{"compound": "ordered SnSe1.5Te0.5", "space_group": "Pmn21, #31", "method": "PBE+D3(BJ)", "formation energy from the elements [eV/atom]": -0.18}